First-principles data

the decomposition of adsorbed Al(N(CH3)2)I to surface-bound Al(N(CH3)2) and an adsorbed iodine atom on the Al/Sc-terminated (111) surface of Al3Sc was studied in r2SCAN+rVV10//rev-vdW-DF2 (remark: this method puts whole depositions too far uphill), where its energy change of the surface reaction, each species adsorbed on its own equals 0.05 eV.
The etch step *ReO + *O → ReO2(g) (the Re is an adatom, and takes O from the terrace) on Re(0001) with 8.6×10¹⁴ O/cm² on its terrace (1.05 nm² cell) was studied in rev-vdW-DF2//r2SCAN+rVV10 (remark: not checked against measurements; the open-shell product is less sure), where its energy change of reaction through to fully separated products equals 5.07 eV and its energy to desorb the gaseous product from its lowest-energy adsorbed form found equals 5.18 eV.